Crystal, Space group, Functional, Volume [Å³ per atom]
C1 N1 Nb1 W1, P3m1, DFT (PBE), 10.8